Simulation summary

Within PBEsol, KTi3O6 (P21/m) is found to have an average DOS within approximately ±0.4 eV of the Fermi level of 0.508 states/eV per atom, a spin polarization near the Fermi level of 29.22 %, a Voigt–Reuss–Hill shear modulus of 52.19 GPa, an isotropic Young's modulus in the Voigt–Reuss–Hill (VRH) scheme of 134.1 GPa, a largest on-site spin moment of 0.329 μ_B and a Poisson's ratio from the Hill-averaged bulk and shear moduli of 0.284.
a Cu₄Ni₄Pd(001) slab (I4/mmm) (7.1 Å film) was studied in HSE06, where its E_vac − E_F equals 4.21 eV.
Within HSE06, La₄Te₃S₅ (P2) is found to have a calculated band gap E_g of 0.23 eV.
Within r2SCAN, substitutional tungsten on the titanium site in Nb₅Ti (C2/m) (1 in 4) is found to have a substitutional energy of -0.19 eV.
Within MS0, W₃CrAg₂Sc₂O₁₆ (P4̄m2) is found to have a hole effective mass (harmonic mean over directions) of 2.195 m₀.
Within PBEsol+D3(BJ), substitutional iodine on the tellurium site (site 2 of 4) in Sb₆S₂Te₇ (C2/m) (1 in 21) (remark: doubtful: it includes the strain energy of another functional's geometry) is found to have a substitutional energy of -0.11 eV.
Within HSE06, substitutional germanium on the bismuth site in β-KP₂BiSe₆ (1 in 4) is found to have a calculated largest spacing between adjacent energy levels near the Fermi level of 1.707 eV, a calculated energy gap between occupied and unoccupied states of 0.920 eV, a total spin magnetic moment of the cell of 1 μ_B and a largest on-site spin moment of 0.189 μ_B.
platinum monoboride (P3̄m1) was studied in PBEsol, where its calculated band gap E_g equals 0.00 eV.